Computed values

## low quartz (silica), Re$_\text{Si}$
DFT (r2SCAN) results
remark: this charge state isn't settled
nearest-neighbour Re–O distance, charge state -3: 1.95 Å
off-centre displacement of the Re atom at charge -3: 0.76 Å

## t-zirconia, Re$_\text{Zr}$
DD-RSH-CAM results
nearest-neighbour Re–O distance, charge state 0: 1.99 Å
off-centre displacement of the Re atom at charge 0: 0.01 Å
nearest-neighbour Re–O distance, charge state -1: 2.09 Å
off-centre displacement of the Re atom at charge -1: 0.00 Å

## hexagonal lanthanum oxide (space group P$\bar{3}$m1), Re$_\text{La}$
hybrid DFT (HSE06) results
nearest-neighbour Re–O distance, charge state +4: 1.86 Å
off-centre displacement of the Re atom at charge +4: 0.24 Å
nearest-neighbour Re–O distance, charge state +3: 1.73 Å
off-centre displacement of the Re atom at charge +3: 0.43 Å
nearest-neighbour Re–O distance, charge state +2: 1.85 Å
off-centre displacement of the Re atom at charge +2: 0.44 Å

## rhombohedral indium gallium zinc oxide (space group R3m), Re$_\text{In}$
DFT (r2SCAN) results
nearest-neighbour Re–O distance, charge state +4: 1.87 Å
off-centre displacement of the Re atom at charge +4: 0.12 Å
nearest-neighbour Re–O distance, charge state +3: 1.92 Å
off-centre displacement of the Re atom at charge +3: 0.05 Å
nearest-neighbour Re–O distance, charge state +2: 1.98 Å
off-centre displacement of the Re atom at charge +2: 0.01 Å

## sinoite (disilicon dinitride oxide), Re$_\text{Si}$
DFT (r2SCAN) results
nearest-neighbour Re–O distance, charge state +1: 1.84 Å
off-centre displacement of the Re atom at charge +1: 0.18 Å
nearest-neighbour Re–O distance, charge state 0: 1.85 Å
off-centre displacement of the Re atom at charge 0: 0.28 Å
nearest-neighbour Re–O distance, charge state -2: 1.73 Å
off-centre displacement of the Re atom at charge -2: 0.76 Å

## polar orthorhombic hafnium oxide (space group Pca2$_{1}$), Re$_\text{Hf}$
DD-RSH-CAM results
nearest-neighbour Re–O distance, charge state -3: 2.06 Å
off-centre displacement of the Re atom at charge -3: 0.70 Å

## α-alumina, Re$_\text{Al}$
DFT (r2SCAN) results
nearest-neighbour Re–O distance, charge state -2: 2.16 Å
off-centre displacement of the Re atom at charge -2: 0.15 Å